DFT results

PBE0 run on monoclinic HfO2 [#14], defect pair of a hafnium vacancy and an oxygen vacancy (VHf–VO) (remark: the host may rearrange around v_Hf–v_O(0); the host may rearrange around v_Hf(-2)) finished: binding energy for V_Hf^2- + V_O^2+ → (V_Hf–V_O)^0 (> 0 is attractive) = 2.63 eV